Computed values

orthorhombic FrYbI$_3$ [Cmcm] was studied in r2SCAN+rVV10, where its volume equals 43.4 Å³ per atom.
monoclinic RbYGeS$_3$ [P2$_1$/m] was studied in r2SCAN+rVV10, where its volume equals 27.6 Å³ per atom.